At the GFN1-xTB (tight binding) level, ordered Si0.5Ge0.5 in P1 shows a ΔH_mix from the R-3 end members Ge and Si of -71.56 meV atom⁻¹.